Task: estimate the PBE+D3(BJ) result for β-anhydrous magnesium chloride (remark: without LO-TO splitting).
Answer: highest-frequency Γ mode without LO–TO splitting 349 1/cm